Calculated properties

K2Mg2CuAgSe4 (P-1, no. 2) by HSE06 (remark: doubtful: it includes the strain energy of another functional's geometry) -> energy of mixing from KMgCuSe2 and KMgAgSe2 in the P2/c structure -0.066 meV/atom